{"formula": "low-density amorphous structure of InGaZnO4 at 5.53 grams per cubic centimetre", "case": "O atom (bonded to 2 In and 2 Zn; 3.62 Å from the defect) at interstitial H (charge -1; as a hydroxyl; nearest metals Zn at 2.4 Å, Zn at 2.6 Å, In at 2.8 Å, Zn at 3.2 Å and In at 3.3 Å)", "xc": "LAK on r²SCAN geometries", "remark": "such values missed their lab check; a learned potential made the glass; metals trap two of the electrons, and in HSE06 such forms are almost never as stable as charge +1", "¹⁷O quadrupolar coupling constant C_Q [MHz]": 0.95}
{"formula": "a-In-Zn-O (cation ratio In:Zn = 1:1)", "case": "O atom (bonded to 1 In and 3 Zn; 3.96 Å from the defect) at an O vacancy holding one H (charge -1; as H on metal; the missing O was bonded to 2 In and 1 Zn; nearest metals In at 1.9 Å, Zn at 2.1 Å, In at 2.2 Å, In at 3.2 Å and Zn at 3.6 Å)", "xc": "HSE06 on r²SCAN geometries", "remark": "such values missed their lab check; a learned potential made the glass; the structure isn't a minimum in HSE06; it may ionize in a larger cell; metals trap two of the electrons, and in HSE06 such forms are almost never as stable as charge +1", "¹⁷O quadrupolar coupling constant C_Q [MHz]": -1.88}